Simulation summary

## zinc beryllium sulfide ZnBe₂S₃ (Cc, #9)
r2SCAN meta-GGA results
bulk modulus: 90 GPa

## orthorhombic perovskite BiInO₃ (Pna2₁, #33)
HSE06 hybrid DFT results
formation energy: -1.3 eV/atom

## zirconium aluminum silicide Zr₃AlSi₅ (Cmcm, #63)
r2SCAN meta-GGA results
density: 4.80 g/cm³
energy above competing phases: 10 meV/atom
cohesive energy: 5.54 eV/atom
states at Fermi level: 0.21 per eV per atom

## TlGa₅O₈F₂ (C2/m, #12)
rev-vdW-DF2 results
density: 6.42 g/cm³
energy above competing phases: 73 meV/atom

## ZrOSe (P4/nmm, #129)
r2SCAN+rVV10 results
shear modulus: 84 GPa
Young's modulus: 213 GPa

## RaAg₂GeS₄ (I-42m, #121)
HSE06 hybrid DFT results
calculated least direct gap: 2.45 eV
calculated band gap with spin-orbit coupling: 1.74 eV
density: 5.41 g/cm³
energy above competing phases: -44 meV/atom

## barium tin oxide Ba₃SnO (Imma, #74), (100) surface plane
r2SCAN+rVV10 results
surface energy: 0.7 J/m2

## rubidium gadolinium scandium oxide Rb₃GdSc₂O₆ (C2/m, #12)
r2SCAN+U, at the ground state's structure results
estimated depth of Ce³⁺'s 5d level below the conduction band: 0.23 eV

## cubic antiperovskite Ca3GeO (Pm-3m)
r2SCAN meta-GGA results
density: 3.33 g/cm³
cohesive energy: 4.34 eV/atom

## Nb₃VWReB₄ (Pm, #6)
r2SCAN meta-GGA results
formation energy: -0.7 eV/atom

## calcium cadmium oxide CaCdO₂ (Fd-3m, #227), (100) surface plane
r2SCAN meta-GGA results
surface energy: 0.8 J/m2

## RbSc3Ta2W2O16 (C2/m)
HSE06 hybrid DFT results
calculated band gap: 4.5 eV

## Mg-Pd compound MgPd₄ (I4/m, #87), (310) surface plane
r2SCAN meta-GGA results
work function: 4.7 eV

## cobalt copper telluride Co₂CuTe (P-3m1, #164), (0001) surface plane
r2SCAN meta-GGA results
surface energy: 0.1 J/m2

## AlSiTe (R-3m, #166), temperature: 300, carriers: electrons, doping: 19
r2SCAN meta-GGA results
mobility of electrons at 300 K by AMSET along the second-best axis: 131 cm²/(V s)
share of polar phonons in the pure crystal's scattering of electrons at 300 K: 64 %
rate at which polar phonons scatter electrons in the pure crystal at 300 K: 13.1 per ps
mobility with 10¹⁹ electrons per cm³ at 300 K by AMSET: 66 cm²/(V s)
conductivity with 10¹⁹ electrons per cm³ at 300 K by AMSET: 106 S/cm
peak power factor with electrons at 300 K by AMSET along the best axis: 62.0 μW/(cm K²)

## Ba7Ag8C32 (Pmmm)
r2SCAN+rVV10 results
bulk modulus: 79 GPa

## lithium magnesium telluride Li₆MgTe₄ (Cmcm, #63)
r2SCAN meta-GGA results
bulk modulus: 25 GPa

## LaNiSnH2 (P63/mmc)
r2SCAN meta-GGA results
density: 7.14 g/cm³
energy above competing phases: -25 meV/atom
cohesive energy: 3.94 eV/atom
states at Fermi level: 0.33 per eV per atom

## Li2CaZr2N4 (R-3m), neutral N vacancy, N-rich
r2SCAN meta-GGA results
formation energy: 3.8 eV

## thallium uranium chloride Tl₂UCl₅ (Pnma, #62)
HSE06 hybrid DFT results
calculated least direct gap: 2.53 eV
calculated band gap with spin-orbit coupling: 2.20 eV

## L12 TiAl₃ (Pm-3m, #221)
DFT (PBEsol) results
shear modulus: 75 GPa
Young's modulus: 184 GPa
experimental value: TiAl3 (tI8, I4/mmm): shear modulus 93 GPa (polycrystal, average of single-crystal constants); TiAl3 (I4/mmm): Young's modulus 215 GPa

## CsTa₁₄Nb₄W₄As₄ (P4/mmm, #123)
r2SCAN meta-GGA results
bulk modulus: 99 GPa

## Cu₂SiO₃ (P-42m, #111)
HSE06 hybrid DFT results
formation energy: -1.6 eV/atom

## W-Be compound WBe₃ (P-3m1, #164)
r2SCAN meta-GGA results
magnetic moment: 0.0 μB/atom